DFT results

According to DFT-r2SCAN, the ZrWMo(011) surface [Imma, no. 74] (outermost layer Zr, subsurface W and, on the other side, outermost layer WMo2, subsurface Zr) has a mean E_surf of 3.04 J/m² and a mean tensile surface stress averaged over in-plane directions of 2.3 N/m.
According to DFT-r2SCAN, the Y3Mg2RhIr2In(031) surface [Amm2, no. 38] (outermost layer half a layer of Mg, subsurface MgIn and, on the other side, outermost layer half a layer of Mg, subsurface 2 Y) has a mean E_surf of 1.27 J/m² and a mean tensile surface stress averaged over in-plane directions of 1.9 N/m.
According to DFT-r2SCAN, the Y3Mg2Ir2PtZn(011) surface [Amm2, no. 38] (outermost layer Zn, subsurface Ir and, on the other side, outermost layer YMgPt, subsurface Mg) has a mean E_surf of 1.32 J/m² and a mean tensile surface stress averaged over in-plane directions of 0.6 N/m.
According to DFT-r2SCAN, the (101) surface of Hf2GaSb3 [P-4m2] (ending in half a plane of Sb over Sb and Ga and, on the other side, ending in half a plane of Sb over Sb and 2 Hf) has a mean E_surf of 1.13 J/m² and a mean tensile surface stress averaged over in-plane directions of 1.2 N/m.
At the DFT-r2SCAN level, the MgTi3V5O16(001) surface [P1, no. 1] (outermost layer O (out of 3 O), subsurface V and, on the other side, outermost layer 2 O (out of 3 O), subsurface O) shows a mean E_surf of 0.65 J/m² and a mean tensile surface stress averaged over in-plane directions of -0.7 N/m.
At the DFT-r2SCAN level, the (0001) surface of RuB [P-6m2] (ending in Ru over B and, on the other side, ending in B over Ru) shows a mean E_surf of 4.09 J/m² and a mean tensile surface stress averaged over in-plane directions of -0.5 N/m.
According to DFT-r2SCAN, the CuFeCr4S8(331) surface [F-43m, no. 216] (outermost layer Cr (out of 3 Cr), subsurface half a layer of S, Cu, half a layer of S and 2 S and, on the other side, outermost layer half a layer of S, subsurface Cr, Fe, half a layer of S, 2 S, 2 Cr (out of 3 Cr) and 2 S) has a mean E_surf of 0.98 J/m² and a mean tensile surface stress averaged over in-plane directions of 0.0 N/m.
According to DFT-r2SCAN, the BaIrZnGa2(001) surface [P4/mmm, no. 123] (outermost layer BaZn, subsurface IrGa2 and, on the other side, outermost layer IrGa2, subsurface BaZn) has a mean E_surf of 0.87 J/m² and a mean tensile surface stress averaged over in-plane directions of 2.0 N/m.